Simulation summary

NbTaO5 (No. 6), Cl-for-O substitution (next to 2 Ta), 1-in-20 replacement
functional: PBEsol
substitution energy: 3.20 eV

I-Cu2WS4 (I-42m), sheet, 3 layers
functional: PBE
EA: 4.22 eV

ordered Hf0.75Zr0.25N (No. 12)
functional: PET-OMat-S (machine-learned potential)
cell volume per atom: 11.8 Å³ per atom

RuWO4 (No. 65)
functional: PBEsol
unit cell dimension a: 6.764 angstrom
cell length b: 6.843 angstrom
c-axis lattice parameter: 2.782 angstrom
theoretical density: 8.999 g cm⁻³
mean nearest-neighbour (NN) spacing: 1.958 angstrom
minimum atomic pair distance r_min: 1.927 angstrom